## SrAl₂PbO₆ (No. 155)
SevenNet-0 (machine-learned potential) results
volume per atom: 11.0 Å3/atom